First-principles data

A (10-11) slab of MgZr2 (No. 166) (Zr termination above Mg) was studied in DFT-r2SCAN, where its E_vac − E_F equals 3.76 eV.
Within r2SCAN with HSE06 band edges, O vacancy in alpha-TeO2 (P41212) (remark: further charges may be stable) is found to have a 300 K emission peak width (FWHM) for capture of a CBM electron by the +2 charge state of 0.69 eV.
Within DFT-r2SCAN, a neutral nickel monovacancy (V_{Ni}) in kappa-Zr9Mo4Ni (Ni-rich) is found to have an energy of formation of 1.53 eV.
The nitrogen-zinc pair (N_{O}–Zn_{Ga}) in InGaZnO4 (No. 10) (an ordered alloy) was studied in DFT-HSE06 (remark: the host may rearrange around N_O–Zn_Ga(+2)), where its total spin moment for q = +2 equals 2 μB.
Within r2SCAN+rVV10, the interchange of one Al atom and one Cu atom in ordered CuAlTe1.5Se0.5 (No. 5) (charge: 0) is found to have an energy cost of swapping two nearby atoms of 0.99 eV.
Within r2SCAN+U, a (11-1) slab of ZrVO4 (No. 13) (O termination above 2 O, from the bulk band edges) is found to have an IP of 6.03 eV.
The magnesium-titanium pair (Mg_{Si}–Ti_{Si}) in β-Si3N4 was studied in PBE0 (remark: some electrons of Mg_Si–Ti_Si(-3) may be the host's own), where its binding energy (positive means attraction) for (Mg_{Si}–Ti_{Si})′′′ from Mg_{Si}′′ + Ti_{Si}′ equals -1.20 eV.
Within DFT-r2SCAN, a (021) slab of LaCuZn2 (No. 63) (La termination above Zn) is found to have a γ_surf of 1.17 J m-2.
A (102) slab of CuHg2BS4 (No. 82) (S termination above CuHg2BS, from the bulk band edges) was studied in DFT-r2SCAN, where its IP equals 5.43 eV.
Within DFT-HSE06, a (10-10) slab of K6CoS4 (No. 186) (K termination above 2 K, from the bulk band edges) is found to have an IP of 3.13 eV.
Within DFT-r2SCAN, a (101) slab of EuMgPb (No. 62) (Pb termination above Eu) is found to have a direction-averaged surface stress (tensile positive) of 0.6 N/m.
A (100) slab of UAu2Al (No. 62) (U termination above Al) was studied in DFT-r2SCAN, where its μ_loc (topmost U atoms) equals 2.73 μB.